First-principles data

HfSn2TeS4Se, 2D sheet
functional: DFT (PBE)
remark: doubtful
workfunction: 5.28 eV

Na2TaNbO6 [C2], neutral Na vacancy (site 2 of 2), 30-atom cell, from the pure elements
functional: DFT (PBEsol)
formation energy: 4.63 eV

chalcopyrite CuTlSe2, (110) surface, 6.2 Å thick film
functional: DFT (PBEsol)
E_surf: 0.35 J/m²

ordered Cd0.5Zn0.5Te [No. 160], (11-20) surface, 9.0 Å thick film
functional: HSE06@PBE
calculated direct band gap: 2.195 eV

Sr3GaN3 [P63/m], (0001) surface, 10.7 Å film
functional: DFT (PBEsol)
calculated VBM–CBM gap: 0.70 eV

ErRuNiSi2 [No. 119]
functional: DFT (PBE)
E_f: -0.83 eV atom⁻¹

orthorhombic plumbous oxide, 2D sheet, 2 layers thick
functional: PBE+D3
EA: 2.36 eV

Al2CO [Ima2], (100) surface, 7.9 Å film
functional: DFT-LDA
EA: 4.86 eV

H2Cd2O2BrCl [No. 156], (11-20) surface, 3.7 Å thick film
functional: r2SCAN meta-GGA
E_vac − E_VBM: 7.71 eV

ordered Mg0.5Zn0.5O, (110) thin film, approximately 8 Å thick, {100} in cubic notation
functional: PBE0@PBE
calculated VBM–CBM gap: 3.77 eV

PtNi3Al4 [No. 123], (110) surface, 4.1 Å thick film
functional: DFT (PBEsol)
E_surf: 1.72 J/m²

ordered Sn0.5Ge0.5 [No. 166]
functional: PBE+D3(BJ)
remark: doubtful: it includes the strain energy of another functional's geometry
E_f: 0.04 eV atom⁻¹

ordered Ge0.25Si0.75 [No. 115]
functional: GFN1-xTB (tight binding)
atomic volume: 22.5 Å3/atom

AlGa5Se6, neutral Se-on-Ga antisite defect (Se_{Ga}) (site 3 of 3) in a sheet, periodic cell with 36 atoms
functional: vdW-DF-cx
remark: doubtful
EA: 5.05 eV

B1 barium monosulfide, (110) surface, 20.2 Å thick film
functional: revPBE+D3
EA: 1.21 eV
measured: BaS (cubic, Fm-3m): electron affinity = 0.84 eV (800 K)

ordered TiGa0.5Al0.5 [No. 47], (110) surface, 11.6 Å thick film
functional: RPBE
workfunction: 4.15 eV

Al8As7Bi [No. 25], neutral Al vacancy (V_{Al}) (site 3 of 6), periodic cell with 32 atoms
functional: DFT (PBEsol)
average nearest-neighbor outward relaxation at the defect site: -0.201 angstrom
largest host-atom relaxation distance: 0.287 angstrom

Sn2GeSSe5, Sb atom occupying a Sn lattice site (Sb_{Sn}) (next to 2 S and 4 Se) in a sheet, 1/6 substitution
functional: PET-OMat-S+D3(BJ) (machine-learned potential)
ΔE_sub: 0.76 eV

InSbTe3 [R3m], sheet, 2 layers
functional: PBE+D3(BJ)
cleavage energy E_cl: 0.48 J/m²

YbMg2Sb2 [No. 164], (0001) surface, 22.2 Å thick film
functional: DFT (PBEsol)
remark: 4f levels left out
EA: 2.90 eV

InGaAl2O6 [No. 146], Si atom occupying an In lattice site (Si_{In}), 1/4 substitution
functional: DFT (PBEsol)
ΔE_sub: -0.09 eV

In7Te10 [No. 155], neutral In vacancy (V_{In}) (site 3 of 3), periodic cell with 34 atoms
functional: r2SCAN meta-GGA
remark: doubtful
M_tot per cell: 1 μ_B

SnGe3SSe3 [No. 6]
functional: rVV10
a-axis length: 4.546 angstrom
lattice constant b: 3.964 angstrom
lattice parameter c: 11.27 angstrom

thortveitite-type lutetium disilicate, (110) surface, 5.3 Å thick film
functional: HSE06 hybrid DFT
E_vac − E_VBM: 7.61 eV

Pd2Ga9Pb [No. 83], pair in the far arrangement
functional: r2SCAN+rVV10
D(E) averaged from about 0.4 eV below to about 0.4 eV above E_F: 0.270 states/eV per atom
E_int of the pair (< 0 for attraction): 0.240 eV

TaWSSe3 [P3m1], P substituting for S, 1 in 4
functional: PBE+D3(BJ)
a-axis length: 3.326 angstrom
lattice parameter c: 12.49 angstrom
average distance from the dopant site to its 3 nearest neighbors: 2.442 angstrom
ΔV_atom/V_atom: -0.012 %

YScGa2N4 [No. 10]
functional: DFT-LDA
average bond length from Ga to its 6 closest atoms: 2.167 angstrom

CaCuF4 [No. 140], S atom occupying a F lattice site (S_{F}), 1/16 substitution
functional: TASK
M_tot per cell: 3 μ_B
largest local spin magnetic moment μ_spin: 0.820 μ_B

silver monochloride [No. 186], (10-10) surface, 10.9 Å thick film
functional: HSE06@PBE
EA: 4.74 eV
measured: AgCl (Fm-3m): electron affinity = 3 eV

gold sesquioxide [No. 43], (010) surface, 12.8 Å thick film
functional: HSE06@PBE
calculated VBM–CBM gap: 1.28 eV

Mg2Cu [No. 70], (010) surface, 8.9 Å thick film
functional: DFT (PBEsol)
workfunction: 3.76 eV

Mg2ZnSTe2 [No. 156]
functional: HSE06@PBE
calculated VBM–CBM gap: 1.29 eV